Simulation summary

r2SCAN run on UOF2 (Cmcm, no. 63) finished: heat of formation = -3.86 eV per atom; vs experimental value: UOF2 (phase not stated): formation enthalpy -1504.6 kJ/mol (298.15 K)
PBE run on CaSi(BO3)2 (Ibam, no. 72) finished: heat of formation = -2.65 eV per atom
PBE run on Er3Mo2B10 (P6/mmm, no. 191) finished: heat of formation = -0.58 eV per atom
r2SCAN run on Si7B6O23 (Ima2, no. 46) finished: heat of formation = -2.78 eV per atom
r2SCAN run on Nb3Sb7 (Im-3m, no. 229) finished: heat of formation = -0.08 eV per atom
r²SCAN+rVV10 run on Na3AuPb4 (P-42m) finished: heat of formation = -0.05 eV per atom
r²SCAN+rVV10 run on In2ZrBr6 (P-3, no. 147) finished: heat of formation = -1.23 eV per atom
r2SCAN run on CaGd2InN (P4/mmm, no. 123) finished: heat of formation = -1.04 eV per atom
r²SCAN+D4 run on AuTeBr7 (P-1) finished: heat of formation = -0.29 eV per atom
r²SCAN+U run on Ba2FeWO6 (P4mm, no. 99) finished: heat of formation = -2.63 eV per atom
HSE06 run on Cs2ThF6 (Imm2, no. 44) finished: heat of formation = -3.65 eV per atom
r²SCAN+D4 run on (POCl3)(Cl2) (P1, no. 1) finished: heat of formation = -0.92 eV per atom
r2SCAN run on Li5EuS4 (R-3m) finished: heat of formation = -1.58 eV per atom
PBE run on CsCdAuS2 (Cmme, no. 67) finished: heat of formation = -0.75 eV per atom
r²SCAN+U run on KNiFeF6 (Imma, no. 74) finished: heat of formation = -2.63 eV per atom
r²SCAN+rVV10 run on CaBiO2Cl (Pcca), no spin finished: heat of formation = -2.22 eV per atom
r2SCAN run on Lu7Pt4Ge6 (Fmmm, no. 69) finished: heat of formation = -0.95 eV per atom
r²SCAN+rVV10 run on Li2IBr (Pmc21, no. 26) finished: heat of formation = -1.54 eV per atom
r2SCAN run on CrRe3B2 (Cmcm, no. 63) finished: heat of formation = -0.26 eV per atom
PBE run on Y2HgO4 (Fd-3m, no. 227) finished: heat of formation = -2.55 eV per atom
optB86b-vdW run on P3O2I7 (Pm, no. 6) finished: heat of formation = -0.38 eV per atom
r2SCAN run on VCoP2 (P-3m1, no. 164) finished: heat of formation = -0.68 eV per atom
r²SCAN+U run on VHPO4 (Cmcm) finished: heat of formation = -2.05 eV per atom
r²SCAN+D4 run on S2O7I3Cl3 (P1, no. 1) finished: heat of formation = -0.75 eV per atom
PBE run on lead tetrafluoride (PbF4) (I41/a, no. 88) finished: heat of formation = -1.81 eV per atom; vs experimental value: PbF4 (I4/mmm): formation enthalpy -930.7 kJ/mol (298 K)
r2SCAN run on HfTaSi (Pnma) finished: heat of formation = -0.74 eV per atom
r2SCAN run on Ba2Fe2O5 (Cm) finished: heat of formation = -2.32 eV per atom
r2SCAN run on Sr2NbMoO6 (I4/m) finished: heat of formation = -2.92 eV per atom
r2SCAN run on MgMnN2 (I-42d, no. 122) finished: heat of formation = -0.60 eV per atom
PBE run on GaTa4Te4S4 (F-43m) finished: heat of formation = -0.70 eV per atom
r2SCAN run on ScIr2Sn2 (P-3m1) finished: heat of formation = -0.61 eV per atom
r²SCAN+D3 run on MgGa2Se4 (I-4) finished: heat of formation = -0.93 eV per atom